DFT results

## Cu2GaBS4 in I-4
HSE results
mean atomic volume: 16.4 A^3/atom

## cubic Ba2ZrSnO6 in Fm-3m
r²SCAN+SOC results
mean atomic volume: 14.5 A^3/atom

## MgScPdCu in F-43m
revTPSS results
mean atomic volume: 16.3 A^3/atom

## trigonal Ni2Ga2Al in P-3m1
optB86b-vdW results
mean atomic volume: 13.7 A^3/atom

## rhombohedral ordered GaP0.8As0.2 in R3m
HISS results
mean atomic volume: 20.5 A^3/atom

## tetragonal Ti2Mo2Rh in I4/mmm
GGA-PBEsol results
mean atomic volume: 14.9 A^3/atom

## Co2AlSi2 in P-3m1, +3% biaxial strain in the (0001) plane
GGA-PBEsol results
mean atomic volume: 12.6 A^3/atom

## rhombohedral ordered Ga0.4Al0.6N in R3m
GGA-PBEsol results
mean atomic volume: 10.8 A^3/atom

## rhombohedral Ta2ZnC in R3m
GGA-PBEsol results
mean atomic volume: 14.0 A^3/atom

## monoclinic Pd2CuZn in C2/m
r²SCAN results
mean atomic volume: 13.8 A^3/atom

## rhombohedral Co2NiGe2 in R3m, at 4 GPa
HSE12 results
mean atomic volume: 11.3 A^3/atom

## tetragonal In2AsN in P4/mmm, at 8 GPa
r²SCAN+SOC results
mean atomic volume: 16.9 A^3/atom

## monoclinic Ba2CaCdC4O12 in Pm
r²SCAN results
mean atomic volume: 13.2 A^3/atom

## monoclinic In2Ga2NAs3 in Cm
SG4 results
mean atomic volume: 21.6 A^3/atom

## rhombohedral Ca2FeAgO6 in R-3
MS-PBEl results
mean atomic volume: 11.8 A^3/atom

## orthorhombic IrCoCu2Al4 in Cmm2
r²SCAN results
mean atomic volume: 12.8 A^3/atom

## tetragonal TiTa2Si2 in P4/mbm
GGA-PBEsol results
mean atomic volume: 15.2 A^3/atom

## orthorhombic CaMgY4O8 in Amm2
GGA-PBEsol results
mean atomic volume: 13.4 A^3/atom

## orthorhombic ordered Cd0.2Zn0.8Se0.2Te0.8 in Imm2
GGA-PBEsol results
mean atomic volume: 27.9 A^3/atom

## monoclinic Os2O5 in C2/m
r²SCAN results
mean atomic volume: 12.9 A^3/atom

## orthorhombic Cu2SiS3 in Imm2
MACE-MPA-0 (machine-learned potential) results
mean atomic volume: 17.8 A^3/atom

## orthorhombic ordered Mg0.2Cd0.4Zn0.4S in Imm2, +1% biaxial strain in the (001) plane
PET-OMat-S (machine-learned potential) results
mean atomic volume: 23.2 A^3/atom

## tetragonal ordered Mg0.5Zn0.5La2 in P4/mmm
GGA-PBEsol results
mean atomic volume: 29.3 A^3/atom

## orthorhombic BaMg2O3 in Immm
GGA-PBEsol results
mean atomic volume: 13.1 A^3/atom

## rhombohedral Y6BiO12 in R-3, -1.6% uniaxial strain along [0001]
HISS results
mean atomic volume: 13.6 A^3/atom

## monoclinic In3YSb2Te6 in Cm
HSE results
mean atomic volume: 34.3 A^3/atom

## monoclinic NaSbTi2O6 in C2/m
GGA-PBEsol results
mean atomic volume: 14.6 A^3/atom

## orthorhombic In3AsS2 in Immm
HSE results
mean atomic volume: 22.5 A^3/atom

## orthorhombic Ti4TaV3Mn2 in Amm2, +3% uniaxial strain along [100]
r²SCAN results
mean atomic volume: 14.7 A^3/atom

## MgAl2F8 in C2/m
HSE06+D3(BJ) results
mean atomic volume: 14.4 A^3/atom

## tetragonal Pb4CdSe5 in I4/m
GGA-PBEsol results
mean atomic volume: 27.2 A^3/atom

## tetragonal AlB2N2P in I-4m2, -1.5% uniaxial strain along [110]
GGA-PBEsol results
mean atomic volume: 9.2 A^3/atom